First-principles data

* amorphous-phase InGaZnO4, O atom (bonded to 2 In and 1 Ga; to 2 In, 1 Ga and 1 Zn without the defect; 2.88 Å from the defect) at an O vacancy holding one H (charge +1; as H on metal; the missing O was bonded to 1 In, 2 Ga and 1 Zn; nearest metals Zn at 2.0 Å, Ga at 2.2 Å, In at 2.3 Å, Zn at 3.3 Å and Ga at 3.4 Å): r²SCAN (remark: such values missed their lab check; a learned potential made the glass; includes a lasting rearrangement of the glass; the sign means little, as η is near 1) quadrupole coupling C_Q of ¹⁷O -2.34 MHz, field-gradient asymmetry η 0.90